Computed values

a (100)-oriented orthorhombic GaAl4As5 surface in No. 44 (slab thickness = 6.1 Å) was studied in PBE, where its mean distance to the nearest neighbour equals 2.467 Å, its distance between the film's outermost nuclei equals 4.552 Å and its shortest distance between two atoms equals 2.450 Å.
Within LDA, the (001) surface of Co2NiSi6 in Immm (5.6 Å film) is found to have a mean distance to the nearest neighbour of 2.268 Å, a distance between the film's outermost nuclei of 3.736 Å and a shortest distance between two atoms of 2.245 Å.
a (101)-oriented tetragonal bismuth oxyselenide surface in No. 139 (slab thickness = 7.4 Å) was studied in PBEsol, where its mean distance to the nearest neighbour equals 2.309 Å, its distance between the film's outermost nuclei equals 5.791 Å and its shortest distance between two atoms equals 2.152 Å.
Within r2SCAN, a (110)-oriented chalcopyrite silver gallium sulfide surface in No. 122 (slab thickness = 8.0 Å) is found to have a mean distance to the nearest neighbour of 2.297 Å, a distance between the film's outermost nuclei of 7.163 Å and a shortest distance between two atoms of 2.162 Å.